Simulation summary

orthorhombic Sr<sub>2</sub>Si<sub>5</sub>N<sub>8</sub> (Pnma, no. 62); an estimate of Ce³⁺'s light (r2SCAN+U ΔSCF and a learned potential's force constants, scaled to measurement); estimated energy of Ce³⁺'s 5d-4f emission 2.45 eV
Sc2ZrN3 (P63/mmc); r2SCAN; bulk modulus 228 GPa
rhombohedral CeThN<sub>2</sub> (R-3m, no. 166); r2SCAN; volume 17 Å³/atom
Sb2O5 (C2221); the study of doping limits (r2SCAN, against HSE06's band edges); n-type doping limit below the conduction-band bottom -1.39 eV